Calculated properties

Mg<sub>14</sub>Rh<sub>6</sub>IrCu<sub>21</sub> (R-3) / r2SCAN / calculated density 6.80 g/cm³ / energy relative to competing phases 12 meV per atom / energy of cohesion 3.68 eV atom⁻¹ / density of states at the Fermi energy 0.41 per eV per atom
Co3Be2Si (P-3m1) / r2SCAN / magnetic moment 0.00 μB per atom
Rh<sub>4</sub>Pd<sub>4</sub>Zn<sub>6</sub>Te (001) (P4mm) / r2SCAN (remark: on the Pd side of (001), next to Pd) / dissociation barrier of adsorbed H<sub>2</sub> (r2SCAN) 0.25 eV / E<sub>TS</sub>(H<sub>2</sub> dissociation, r²SCAN) -0.30 eV / final-state energy for H<sub>2</sub> dissociation onto adjacent sites (r2SCAN) -0.69 eV
LiHfPd (P4/nmm) / r2SCAN / E<sub>f</sub> -0.40 eV atom⁻¹
Cr<sub>2</sub>GeO<sub>6</sub> (Cmmm) / r2SCAN / atomic volume 9.4 A^3/atom
BaPd<sub>2</sub>Sn (102) (Pnma) / r2SCAN / specific surface energy 0.82 J/m2
FeSi16C15 (Cm) / r2SCAN / atomic volume 10.6 A^3/atom
UNF3 (R-3c) / r²SCAN+rVV10 / K<sub>0</sub> 96 GPa
MoNi3 (Pmmn), (001) surface / RPBE / non-dissociative N<sub>2</sub> adsorption energy with the RPBE functional -0.25 eV
Zr30BeIn4CBi18 (P-31m), (10-11) surface / r2SCAN / specific surface energy 1.18 J/m2
Ag<sub>3</sub>NbO<sub>4</sub> (P-1) / r2SCAN / magnetic moment 0.00 μB per atom
Mg<sub>3</sub>WO<sub>6</sub> (R3) / r2SCAN / calculated density 5.60 g/cm³ / energy of cohesion 5.77 eV atom⁻¹
Cs<sub>2</sub>ZnHfS<sub>4</sub> (Fddd) / r2SCAN / K<sub>0</sub> 17 GPa
Mg11Cd6SnSe6S12 (P1) / HSEsol / atomic volume 24.5 A^3/atom
NaCa<sub>2</sub>NiCl<sub>3</sub> (P4/mmm), neutral vacant Cl site / r²SCAN+rVV10 / total magnetic moment change ΔM upon vacancy formation 1 Bohr magnetons
Pd<sub>2</sub>HfGa (10-11) (P6<sub>3</sub>/mmc) / PBEsol / specific surface energy 1.93 J/m2
Hf<sub>16</sub>Ni<sub>31</sub>HgAl<sub>16</sub> (I-4m2) / r2SCAN / magnetic moment 0.00 μB per atom
CuGa<sub>2</sub>O<sub>4</sub> (copper(II) gallate) (P2<sub>1</sub>/m), (110) surface / r²SCAN+U+rVV10 / specific surface energy 1.45 J/m2
Ba<sub>5</sub>Mo<sub>4</sub>SbO<sub>8</sub>F<sub>21</sub> (P1) / r2SCAN / atomic volume 15.0 A^3/atom
Pt<sub>3</sub>Au (R3m) / r2SCAN / calculated density 20.53 g/cm³ / energy relative to competing phases 23 meV per atom / energy of cohesion 5.07 eV atom⁻¹ / density of states at the Fermi energy 1.21 per eV per atom
K<sub>7</sub>La<sub>5</sub>H<sub>2</sub>O<sub>10</sub> (P-3m1) / r2SCAN / magnetic moment 0.00 μB per atom
Na<sub>3</sub>PtAg<sub>2</sub>Sn<sub>3</sub> (P-62m), spin-paired calculation / r2SCAN / atomic volume 22.1 A^3/atom
FeTi<sub>3</sub>O<sub>8</sub> (Immm) / r²SCAN+U / E<sub>f</sub> -2.76 eV atom⁻¹
CaLaGe3 (Fmmm) / r2SCAN / calculated density 5.08 g/cm³ / energy relative to competing phases 18 meV per atom / energy of cohesion 4.28 eV atom⁻¹ / density of states at the Fermi energy 0.16 per eV per atom
ThRuZnH<sub>2</sub> (11-24) (P6<sub>3</sub>/mmc) / PBEsol / work function Φ 3.81 eV
Li<sub>3</sub>Hf<sub>2</sub>ZrIr<sub>3</sub>Si<sub>3</sub> (P3m1) / r2SCAN / calculated density 10.70 g/cm³ / energy relative to competing phases 4 meV per atom / energy of cohesion 5.75 eV atom⁻¹
NaAlSnP2 (R3m), (10-11) surface / r²SCAN+rVV10 / specific surface energy 0.73 J/m2
Al<sub>3</sub>Si (Pm-3m) / r2SCAN / K<sub>0</sub> 89 GPa
Ca<sub>2</sub>NH (calcium nitride hydride) (Pnma) / revTPSS / calculated band gap 1.85 eV
AgCuTa2O6 (C2/m), (110) surface, slab: large / the study of adsorption in HSE06 (starting from r²SCAN's structures) / adsorption energy E<sub>ads</sub> of CO calculated with the HSE06 hybrid functional -0.27 eV
Na<sub>2</sub>ZnH<sub>2</sub>Te (Imm2) / r²SCAN+rVV10 / magnetic moment 0.00 μB per atom
As<sub>2</sub>O<sub>5</sub> (arsenic pentoxide) (Pnma), (100) surface / r²SCAN+rVV10 / specific surface energy 1.11 J/m2